A neutral oxygen vacancy defect (Vac_O) in β-cristobalite SiO₂ (space group I-42d) (24-atom cell, O-rich) was studied in MACE-MPA-0+D3(BJ) (machine-learned potential), where its formation energy E_f equals 5.68 eV.
the HfPdAl (110) surface (space group F-43m) (10.9 Å film) was studied in AM05 (remark: doubtful: it includes the strain energy of another functional's geometry), where its specific surface energy equals 1.78 J/m².
Within WC, the ordered Mg₀.₂Cd₀.₂Zn₀.₆S (11-20) surface (space group R3m) (7.7 Å film) is found to have a valence band maximum below the vacuum level of 6.19 eV.
the Nb₂Cr₂CN (110) surface (space group P4mm) (4.3 Å film) was studied in DFT (PBEsol), where its electron work function equals 4.05 eV.